Ti6N (titanium nitride) (space group P-31c), (2-1-12) facet; r2SCAN meta-GGA; surface energy: 2.14 J/m2
Li-Ca-Bi compound LiCaBi (space group Pnma), (210) facet; r2SCAN+rVV10; surface energy: 0.73 J/m2
OsCd3In8Sn4As16 (space group I-4m2), (103) surface; r2SCAN+rVV10; surface energy: 0.70 J/m2
ScAl2B6 (scandium aluminum boride) (space group P6/mmm), (0001) facet; r2SCAN meta-GGA; surface energy: 1.68 J/m2
BaZn2O3 (space group Immm), (011) surface; r2SCAN meta-GGA; surface energy: 0.81 J/m2
Sr8Cr7MoO32 (space group P1), (111) surface, no spin; r2SCAN meta-GGA; surface energy: 0.36 J/m2
Hf6CN (11-22) surface (space group P-31c); r2SCAN meta-GGA; surface energy: 2.09 J/m2
Zr3GaO (zirconium gallium oxide) (space group Cmcm), (001) facet; r2SCAN meta-GGA; surface energy: 2.02 J/m2